Computed values

When cubic BaSrPrSbO6 in No. 216 is calculated with SevenNet-l3i5 (machine-learned potential) (remark: doubtful: the cell and its end members may not have kept one structure), the ΔH_mix relative to Ba2PrSbO6 (Fm-3m) and Sr2PrSbO6 (Fm-3m) is 1.934 meV per atom.